Simulation summary

Er1 Na3 O8 V2 [P21/c], Mg-for-Na substitution (Mg(Na)) / the study of a defect in HSE06 (with r2SCAN's lattice and size correction) (remark: 4f levels left out) / defect's donor level by HSE06, below the conduction-band bottom 1.24 eV / defect's deepest level by HSE06, from the nearer band edge 1.24 eV
ReTe2 [P-1], Li on Re's site / the study of a defect in HSE06 (with r2SCAN+rVV10's lattice and size correction) / defect's donor level by HSE06, below the conduction-band bottom 0.82 eV / defect's acceptor level by HSE06, above the valence-band top 0.23 eV / defect's deepest level by HSE06, from the nearer band edge 0.23 eV